| Compound | Space group | Functional | Cr spin moment [μB] |
|---|---|---|---|
| Cr2GeC MAX phase | P63/mmc | AM05 | 0.00 |